Simulation summary

aqueous-phase [Zn(C2H3N3)(H2O)5]2+, octahedral, singlet, ligand bound by 1 ring N, protonated at ring N; ligand, in any protonation state: 1,2,3-triazole; ωB97M-V/SMD//B3LYP-D4 with no outer waters; HOMO energy -10.393 eV; LUMO energy (may be a diffuse state) 0.388 eV; continuum solvation energy -819.8 kJ/mol; dipole moment (about the center of mass) 4.11 D
aqueous [PdCl4]²⁻, square planar, singlet; ωB97M-V/SMD//B3LYP-D4 with no outer waters; HOMO energy -8.843 eV; LUMO energy (may be a diffuse state) -0.267 eV; continuum solvation energy -713.4 kJ/mol; dipole moment (about the center of mass) 0.00 D
monoanion [Fe(CN)4(H2O)2]⁻ in water solution, octahedral, doublet, ligand bound by 4 C; ligand, in any protonation state: cyanide; ωB97M-V/SMD//B3LYP-D4 with no outer waters; HOMO energy -10.379 eV; LUMO energy (may be a diffuse state) -0.796 eV; continuum solvation energy -295.7 kJ/mol; dipole moment (about the center of mass) 16.36 D
aqueous-phase [Au(CH3N5)(OH)(H2O)2]2+, square planar, singlet, ligand bound by 1 ring N, protonated at ring N; ligand, in any protonation state: 5-aminotetrazolate; ωB97M-V/SMD//B3LYP-D4 with no outer waters; HOMO energy -10.268 eV; LUMO energy (may be a diffuse state) -1.924 eV; continuum solvation energy -907.0 kJ/mol; dipole moment (about the center of mass) 4.70 D
aqueous [PO4]³⁻ ion, singlet with a tetrahedral ligand arrangement; ωB97M-V/SMD//B3LYP-D4 with no outer waters; HOMO energy -8.245 eV; LUMO energy (may be a diffuse state) 1.327 eV; continuum solvation energy -2167.7 kJ/mol; dipole moment (about the center of mass) 0.00 D
[Ga(HCO3)(OH)(H2O)4]⁺ in aqueous solution, octahedral, singlet, ligand bound by 1 O, protonated at O; ligand, in any protonation state: carbonate; ωB97M-V/SMD//B3LYP-D4 with no outer waters; HOMO energy -10.817 eV; LUMO energy (may be a diffuse state) 0.338 eV; continuum solvation energy -391.6 kJ/mol; dipole moment (about the center of mass) 12.70 D
aqueous [In(HS)(H2O)5]²⁺, distorted octahedral, singlet; ligand, in any protonation state: sulfide; ωB97M-V/SMD//B3LYP-D4 with no outer waters; HOMO energy -9.534 eV; LUMO energy (may be a diffuse state) -0.136 eV; continuum solvation energy -970.1 kJ/mol; dipole moment (about the center of mass) 13.06 D
[BaF(H2O)7]⁺ in aqueous solution, distorted dodecahedral, singlet; ωB97M-V/SMD//B3LYP-D4 with no outer waters; HOMO energy -11.262 eV; LUMO energy (may be a diffuse state) 0.263 eV; continuum solvation energy -361.5 kJ/mol; dipole moment (about the center of mass) 12.58 D
aqueous [MgF(H2O)5]⁺, octahedral, singlet; ωB97M-V/SMD//B3LYP-D4 with no outer waters; HOMO energy -11.488 eV; LUMO energy (may be a diffuse state) 0.444 eV; continuum solvation energy -355.4 kJ/mol; dipole moment (about the center of mass) 8.93 D
aqueous-phase [Cu(C7H5O2)(H2O)2], T-shaped, singlet, ligand bound by 1 carboxyl O; ligand, in any protonation state: benzoate; ωB97M-V/SMD//B3LYP-D4 with no outer waters; HOMO energy -8.640 eV; LUMO energy (may be a diffuse state) 0.585 eV; continuum solvation energy -88.3 kJ/mol; dipole moment 8.37 D
aqueous [Ga(H3SiO4)(OH)(H2O)4]⁺, octahedral, singlet, ligand bound by 1 O, protonated at O ×3; ligand, in any protonation state: silicate; ωB97M-V/SMD//B3LYP-D4 with no outer waters; HOMO energy -10.896 eV; LUMO energy (may be a diffuse state) 0.316 eV; continuum solvation energy -344.9 kJ/mol; dipole moment (about the center of mass) 7.80 D
aqueous-phase [Ga(CH3O3S)(H2O)5]2+, octahedral, singlet, ligand bound by 1 sulfuryl O; ligand, in any protonation state: methanesulfonate; ωB97M-V/SMD//B3LYP-D4 with no outer waters; HOMO energy -11.219 eV; LUMO energy (may be a diffuse state) 0.168 eV; continuum solvation energy -1099.5 kJ/mol; dipole moment (about the center of mass) 27.12 D
monoanion [VO2(C2H3O2)(OH)]⁻ in water solution, tetrahedral, singlet, ligand bound by 1 carboxyl O; ligand, in any protonation state: acetate; ωB97M-V/SMD//B3LYP-D4 with no outer waters; HOMO energy -10.406 eV; LUMO energy (may be a diffuse state) 0.532 eV; continuum solvation energy -272.3 kJ/mol; dipole moment (about the center of mass) 8.33 D
monoanion [SbCl6]⁻ in water solution, octahedral, spin multiplicity 1; ωB97M-V/SMD//B3LYP-D4 with no outer waters; HOMO energy -10.610 eV; LUMO energy (may be a diffuse state) -2.307 eV; continuum solvation energy -162.6 kJ/mol; dipole moment (about the center of mass) 0.01 D